Simulation summary

## Li2Nb2Se3Te [P3m1]
PBEsol results
stiffness matrix element C13: 36.21 GPa
stiffness matrix element C33: 99.48 GPa
stiffness matrix element C44: 41.36 GPa
Poisson's ratio (Hill): 0.221
polycrystalline longitudinal sound velocity: 4.543 km s⁻¹
speed of sound (shear waves, polycrystal): 2.719 km s⁻¹